pristine CoO(100) surface, top Co atom (originally bonded to 5 O) carrying 2 hfac (the surface has 2 H on its O atoms), 1.42 nm² cell by r²SCAN+rVV10 (remark: crowded by its periodic images) -> Bader charge of the Co atom 1.28 e, total Bader charge of the ligands -1.79 e, outward displacement of the Co atom 0.98 Å, length of the Co atom's shortest bond to the surface 1.92 Å, number of the Co atom's remaining bonds to the surface 2